| compound | case | functional | remark | result |
|---|---|---|---|---|
| a-HfO2/a-InGaZnO4 interface with a nearby oxygen vacancy | 0.5 Å into the amorphous InGaZnO4 from interface 2, total charge 0, reaction: the O vacancy + H2 → 2 H on its cations | HSE06 | one path at one site in one model; the H2 is bound to the site; the reactants have a lower arrangement; not checked against measurements | forward energy barrier 0.07 eV; energy change of the reaction (products minus reactants) -0.64 eV |
| near-interface Si dangling bond with three C back-bonds at nitrided SiO2 on polar-face 4H-SiC | 0.7 Å into the 4H-SiC from interface 1, the Si face, (0001), of 4H-SiC against nitrided SiO2, total charge 0, reaction: Si• + H2 → Si-H + H | RPBE | one path at one site in one model; a doubtful saddle; no saddle lies above both ends; the same calculation in HSE06 missed its lab check | forward energy barrier 0.73 eV |
| O vacancy near the interface of monoclinic HfO2(001) on amorphous SiO2 | 0.6 Å into the amorphous SiO2 from interface 1, total charge 0, reaction: the O vacancy + H2 → 2 H on its cations | r²SCAN+rVV10 | one path at one site in one model; a lower spin state wasn't relaxed; not checked against measurements | forward energy barrier 0.33 eV; activation energy of the reverse reaction 1.80 eV |
| normal O site near the interface of an amorphous Al2O3 film on amorphous InGa3Zn2O8 | 0.4 Å into the amorphous Al2O3 from interface 2, total charge +1, reaction: O-H → H on another O, sought towards the channel's middle | r2SCAN | one path at one site in one model; the start is hardly a minimum; not checked against measurements | forward energy barrier 0.00 eV; energy change of the reaction (products minus reactants) -0.90 eV |
| an As dangling bond (backed by two Ga and one As) near the interface of Al2O3 on As-terminated GaAs(001) | 1.2 Å into the GaAs from interface 1, the upper As-terminated (001) face of GaAs against Al2O3, total charge +1, reaction: As-H + H in a bond of the channel → bare As + H2 | HSE06 | one path at one site in one model; a route with other bond changes is lower; the bonds that change differ from those named; an end point may not be fully relaxed; not checked against measurements | forward energy barrier 2.15 eV; activation energy of the reverse reaction 0.66 eV |
| an As dangling bond (backed by one Al, one Ga and one In) near the interface of Al2O3 on As-terminated In0.5Ga0.5As(001) | 1.1 Å into the In0.5Ga0.5As from interface 1, the upper As-terminated (001) face of In0.5Ga0.5As against Al2O3, total charge +1, reaction: As-H + H in a bond of the channel → bare As + H2 | r2SCAN | one path at one site in one model; the bonds that change differ from those named; not checked against measurements | forward energy barrier 1.26 eV; activation energy of the reverse reaction 0.98 eV; energy change of the reaction (products minus reactants) 0.29 eV |
| threefold-coordinated Ge with a dangling bond, bonded to two Ge and one Si, near the interface of SiO2 on strain-relaxed Si0.25Ge0.75(001) | 0.5 Å into the Si0.25Ge0.75 from interface 2, total charge +1, reaction: Ge-H + H on an anion → bare Ge + H2 | HISS | one path at one site in one model; the same calculation in HSE06 missed its lab check | forward energy barrier 0.53 eV; activation energy of the reverse reaction 0.24 eV; energy change of the reaction (products minus reactants) 0.29 eV |
| an O vacancy near the interface of amorphous SiO2 on amorphous InGaZnO4 (model 2) | 1.2 Å into the amorphous InGaZnO4 from interface 1, total charge +2, reaction: H in the O vacancy + H on a nearby anion → the vacancy + H2 | HISS | one path at one site in one model; the reactants have a lower arrangement; not checked against measurements | forward energy barrier 1.06 eV; energy change of the reaction (products minus reactants) 0.87 eV |
| near-interface Si dangling-bond defect (two Ge neighbors, one O neighbor) in HfO2/SiO2/strained Si0.75Ge0.25(001) (lattice-matched in plane to Si) | 0.4 Å into the Si0.75Ge0.25 from interface 4, the lower (001) face of Si0.75Ge0.25 against SiO2, total charge 0, reaction: Si-H + H2O → Si-OH + H2 | HSE06 | one path at one site in one model; the molecule starts bonded to another atom; more than one step, with one saddle converged; not checked against measurements | forward energy barrier 2.43 eV |
| O vacancy near the interface of SiO2 on Si-strained Si0.75Ge0.25(001) | 0.1 Å into the amorphous SiO2 from interface 1, total charge 0, reaction: Si-Si + H2 → Si-H + H-Si | r2SCAN | one path at one site in one model; not checked against measurements | forward energy barrier 2.16 eV; activation energy of the reverse reaction 2.69 eV; energy change of the reaction (products minus reactants) -0.53 eV |
| Si dangling bond back-bonded to three Si atoms near the HfSiO4/Si(001) interface | 0.5 Å into the Si from interface 2, the lower (001) face of Si against HfSiO4, total charge 0, reaction: Si-H → bare Si + H in a nearby bond | r2SCAN | one path at one site in one model; the same calculation in HSE06 missed its lab check | forward energy barrier 2.41 eV; activation energy of the reverse reaction 0.58 eV; energy change of the reaction (products minus reactants) 1.83 eV |
| Ge dangling bond back-bonded to three Ge atoms near the GeO2/Ge(001) interface | 1.5 Å into the Ge from interface 2, total charge 0, reaction: Ge-H → H in one of that atom's back bonds | r2SCAN | one path at one site in one model; not checked against measurements | forward energy barrier 1.02 eV; activation energy of the reverse reaction 0.38 eV; energy change of the reaction (products minus reactants) 0.64 eV |
| normal O site near the interface of an amorphous Al2O3 film on amorphous InGaZn4O7 | 2.1 Å into the amorphous Al2O3 from interface 2, total charge +1, reaction: O-H → H on another O, sought towards the channel's middle | HISS | one path at one site in one model; not checked against measurements | forward energy barrier 0.23 eV |
| V_O near the interface of amorphous HfO2 deposited on monolayer WSe2 | 2.0 Å into the amorphous HfO2 from interface 1, total charge 0, reaction: the O vacancy + H2 → 2 H on its cations | r²SCAN+rVV10 | one path at one site in one model; the start was held apart, and is no minimum; the H2 is bound to the site; a doubtful saddle; no saddle lies above both ends; not checked against measurements | forward energy barrier 0.00 eV |
| dangling bond on an N atom bonded to two Si, near the Si2N2O–Si(001) interface | 4.6 Å into the amorphous Si2N2O from interface 1, total charge 0, reaction: N-H + H′2 → N-H′ + HH′ | HISS | one path at one site in one model; not checked against measurements | forward energy barrier 1.90 eV; activation energy of the reverse reaction 1.90 eV; energy change of the reaction (products minus reactants) 0.00 eV |
| O vacancy defect near the interface of an amorphous Al2O3 film with a β-Ga2O3(-201) substrate | 1.0 Å into the amorphous Al2O3 from interface 2, total charge +1, reaction: H in the O vacancy → the vacancy + H on a nearby anion | r2SCAN | one path at one site in one model; not checked against measurements | forward energy barrier 3.01 eV; activation energy of the reverse reaction 0.14 eV; energy change of the reaction (products minus reactants) 2.86 eV |